dimerized Si(100) (2×1) with one Si-H bond on every dimer atom vs. a-SiO₂ with [OH] = 4.1 nm⁻², initial uptake of tricarbonyl(trimethylenemethane)ruthenium after the inhibitor acetic acid (100 Pa; a layer with a one-molecule gap in each cell wherever it stays), gas-phase precursor at a pressure of 10 Pa | transition-state theory on HSE06-D3(BJ)//r²SCAN+rVV10 (no better than guessing on published processes) (remark: r2SCAN+rVV10 missed its lab check on sticking probabilities; first steps on ideal surfaces, not a film's selectivity; one patch of a glass that a learned potential made; the limits are for a further step that takes 1 s or no time; the reference surface relaxed to a lower form; the slab has a lower form; this approach missed its lab check on selectivity; uptake on H-terminated Si is rough) | lower limit of log10 of the uptake rate on H-terminated Si over that on SiO2 (250 °C) -1.4 | upper limit of log10 of the uptake rate on H-terminated Si over that on SiO2 (250 °C) 1.6